Calculated properties

Task: estimate the DFT (LDA) result for tetragonal CrPt2In (P4/mmm, no. 123) (+1.2% biaxial strain in the (001) plane).
Answer: highest spin moment of any atom 3.385 μ_B

Q: What does TASK give for monoclinic K4IrS4 (C2/m, no. 12) (remark: not the ground state)?
A: The highest spin moment of any atom is 1.578 μ_B.

Task: estimate the hybrid DFT (HSE06) result for Cs2Li2RhO4 (Immm) (+1% biaxial strain in the (001) plane).
Answer: highest spin moment of any atom 0.618 μ_B

Q: What does HSE12 give for orthorhombic Cr2OTeCl2 (Pmmn, no. 59) (at 1 GPa)?
A: The highest spin moment of any atom is 3.267 μ_B.

Q: What does hybrid DFT (HSE06) give for trigonal BaRhSO6 (P312, no. 149)?
A: The highest spin moment of any atom is 0.478 μ_B.

Task: estimate the AM05+U+SOC result for monoclinic BiCrCl6 (C2, no. 5).
Answer: highest spin moment of any atom 3.085 μ_B and maximum on-site orbital magnetic moment (absolute value) 0.030 μ_B

Task: estimate the DFT (r2SCAN) result for cubic Ru2FeAl (Fm-3m, no. 225) (spins tetrahedral).
Answer: highest spin moment of any atom 3.053 μ_B

Q: What does SCAN0 give for tetragonal FrMnP (P4/nmm, no. 129)?
A: The highest spin moment of any atom is 4.016 μ_B.